| formula | symmetry | system | functional | result |
|---|---|---|---|---|
| α-Al2O3 | R-3c | Si on Al's site next to Zn on Al's site, charge +1, C1 symmetry | RPBE at r²SCAN's lattice | mean separation of the defect's silicon atom from 3 neighbouring oxygen atoms 1.760 Å |
| cubic Y2O3 | Ia-3 | Si on Y's site next to interstitial O, charge +1, C1 symmetry | HSE06 at r²SCAN's lattice | mean separation of the defect's silicon atom from 3 neighbouring oxygen atoms 1.644 Å; bond length r(O–O) in the defect center 1.436 Å |